First-principles data

1. PZO (Amm2), +0.8% biaxial strain parallel to (010): PBEsol reciprocal of the direction-averaged inverse hole effective mass 0.595 mₑ, energy difference ΔE with respect to the unstrained lattice 1.046 meV per atom, mean biaxial stress (tension positive) 1.693 GPa
2. Na2HgI4 (I-4), -1% biaxial strain parallel to (001): PBE reciprocal of the direction-averaged inverse hole effective mass 1.018 mₑ
3. Al3B3N5P (P3m1): rev-vdW-DF2 reciprocal of the direction-averaged inverse hole effective mass 0.117 mₑ
4. CdZnSn2O6 (R3), -0.5% biaxial strain parallel to (0001): PBE reciprocal of the direction-averaged inverse hole effective mass 2.533 mₑ, energy difference ΔE with respect to the unstrained lattice 0.659 meV per atom, mean biaxial stress (tension positive) -1.506 GPa